low-cristobalite SiO2(101) carrying 4.9 single (Q³) SiOH groups per 100 Å², reaction O-GaMe2* + N2O → O-GaMe(OMe)* + N2 (oxidant's insertion; following O-H* + GaMe3 → O-GaMe2* + CH4; the grafted Ga is bonded to one O and one OH of the surface), slab area 1.63 nm² per cell by HSE06-D3(BJ)//r2SCAN+rVV10 with a ωB97M-V cluster correction (remark: not checked against measurements) => intrinsic activation energy (adsorbed state to transition state) 2.19 eV, TS energy relative to isolated reactants 1.93 eV, reverse activation barrier Ea,r with respect to the adsorbed products 5.45 eV, effective activation barrier E_eff (maximum height of any state above any preceding state, desorption included) 2.19 eV
hydroxylated w-ZnO(0001) with 5.6 bridging OH nm⁻², reaction O-H* + O-ZnMe* → (O)2Zn* + CH4 (later ligand exchange; following O-H* + ZnMe2 → O-ZnMe* + CH4; the grafted Zn is bonded to one O and one OH of the surface), slab area 1.08 nm² per cell by RPBE//r2SCAN+rVV10 (remark: r2SCAN+rVV10 missed its lab check on barriers; may be largely strain; the polar slab has an unscreened field) => Ea 1.66 eV, reverse activation barrier Ea,r with respect to the adsorbed products 0.79 eV
hydroxylated (010) surface of β-Ga2O3 with terminal and bridging OH densities of 5.8 and 5.8 nm⁻², respectively, reaction O-H* + In(NMe2)3 → O-In(NMe2)2* + HNMe2 (first ligand exchange), periodic surface cell, 1.37 nm² by ωB97M-V//r2SCAN+rVV10 (remark: r2SCAN+rVV10 missed its lab check on barriers; a barrierless path may exist; a more strongly bound state lies off this path) => ΔE‡ (from the adsorbed state) 0.44 eV
hydrogen-covered germanium (111) surface, reaction GaCH3(g) + H* → GaH(CH3)* (insertion in a surface bond) at a surface Ge atom, periodic surface cell, 1.25 nm² by RPBE//r2SCAN+rVV10 (remark: not checked against measurements) => ΔE‡ (from the adsorbed state) 0.36 eV, ETS relative to separated reactants 0.61 eV, energy barrier of the reverse step 1.47 eV, Ea,overall (largest energy increase from any state to a later one) 0.61 eV
hydrogen-terminated 4H-SiC(0001) with one Si-H bond per top-layer Si atom, etch step (*C)2Si(OH)2 + H2O(g) → (*C)Si(OH)3 + *CH (H2O breaking the Si-C back bond; once the site has reacted with 1 H2O), supercell cross-section 0.98 nm² by r2SCAN+rVV10 (remark: this method missed its lab check on barriers; on the hexagonally stacked one of this polytype's two terraces) => barrier height ΔE‡ above the adsorbed pre-reaction complex 2.21 eV, TS energy relative to isolated reactants 1.79 eV, Ea (reverse) 2.37 eV
otherwise clean GaAs(110), strained by −3.0% in its plane, reaction H* + H* → H2(g) (recombinative desorption) at two bonded surface atoms (Ga-H and As-H), 1.27 nm² cell by rev-vdW-DF2//r2SCAN+rVV10 (remark: r2SCAN+rVV10 missed its lab check on barriers; a higher saddle may lie on the way) => activation energy Ea 1.23 eV, Eb,rev referenced to the adsorbed products 1.32 eV
amorphous Al2O3 with 7.2 F per nm², ligand transfer F* + NbCl5 → Cl* + NbFCl4, which hands Cl to a top Al atom (originally bonded to 2 O and 2 F), 1.11 nm² cell by HSE06-D3(BJ)//r2SCAN+rVV10 (remark: r2SCAN+rVV10 missed its lab check on barriers; a higher saddle may lie on the way; one patch of a glass that a learned potential made; the surface is metastable, as it has a lower form) => barrier height measured from the adsorbed state 0.70 eV, transition state energy with respect to the separated reactants -0.84 eV, reverse barrier height referenced to the adsorbed products 0.17 eV, max_(i<j) (Ej − Ei) along the reaction path, including desorption 1.53 eV
silicon-rich amorphous SiN:H containing 13 at.% hydrogen (modeled as Si52N56H16), reaction Si-Si + NH3 → Si-NH2 + H-Si of one molecule with one Si-Si bond, at one representative 2.34 Å bond, attacked Si coordinated to 3 N and 1 Si, leaving Si coordinated to 2 N and 2 Si at 98°, 118° and 121° to that bond by rev-vdW-DF2 on r2SCAN+rVV10 geometries (remark: barely checked against measurements; the glass is a bond-switching model; other bonds change too; probably about 0.2 eV too low, to judge by coupled cluster on molecules; includes the molecule's move from another atom, where it may react more easily; leaves out any barrier to the bond's final parting) => reaction barrier measured from the molecule's most stable state beside the bond 1.31 eV
NH2/NH-terminated β-Si3N4(0001) (6.0 and 6.0 nm⁻², respectively), etch step (*N)SiF3 + HCl(g) + H2O(g) → *NH + H2O(g) + SiClF3(g) (HCl breaking the last Si-N back bond, with H2O as the proton's relay; once the site has reacted with 2 HF; the site also has a dative bond), 1.50 nm^2 surface supercell by ωB97M-V//r2SCAN+rVV10 with a CCSD(T) cluster correction (remark: r2SCAN+rVV10 missed its lab check on barriers; a higher saddle may lie on the way; other bonds change too; the reference surface relaxed to a lower form; the saddle covers only a later part of the step) => barrier height measured from the adsorbed state 1.43 eV, transition state energy with respect to the separated reactants 0.06 eV, max_(i<j) (Ej − Ei) along the reaction path, including desorption 1.43 eV
bare AlN(10-10) slab, etch step *AlCl + Cl2(g) → *AlCl-Cl + Cl (on 1 Al), where Cl is shared with Al (Cl2 splitting its Cl-Cl bond; once the site has reacted with 1 Cl2), supercell cross-section 0.93 nm² by r2SCAN+rVV10 (remark: not checked against measurements; a higher saddle may lie on the way; a lower path may exist; a spin crossing wasn't calculated; the saddle covers only a later part of the step) => activation energy barrier with the start of the path taken as zero 0.07 eV, TS energy relative to isolated reactants -3.18 eV
GaF3(01-12) with one added GaF3 unit, ligand transfer F* + HCl → Cl* + HF, which hands Cl to the added Ga atom (originally bonded to 6 F), 2.01 nm² cell by RPBE//r2SCAN+rVV10 (remark: r2SCAN+rVV10 missed its lab check on barriers; a barrierless path may exist; a surface atom is also pulled from its site; the saddle may be that of another motion) => barrier height measured from the adsorbed state 0.52 eV, transition state energy with respect to the separated reactants 0.53 eV, reverse barrier height referenced to the adsorbed products 1.80 eV
TiSi2O6 in non-crystalline form, reaction Si-O + NH3 → Si-NH2 + H-O of one molecule with one Si-O bond, at one 1.61 Å bond selected for low product energy, attacked Si coordinated by 4 O, leaving O by 1 Si and 1 Ti, Si–O–Ti angle 159° by rev-vdW-DF2 on r2SCAN+rVV10 geometries (remark: barely checked against measurements; a learned potential made the glass; other bonds change too; probably about 0.2 eV too low, to judge by coupled cluster on molecules; the search is unsure in glasses with a metal; the highest of 3 saddles) => reaction barrier measured from the molecule's most stable state beside the bond 0.77 eV